## Ca1 Cu1 Si3 Y1 (Fmmm, orthorhombic)
r2SCAN results
volume: 19.3 Å³ per atom

## Bi7O6F9 (Aem2)
r2SCAN results
volume: 15.7 Å³ per atom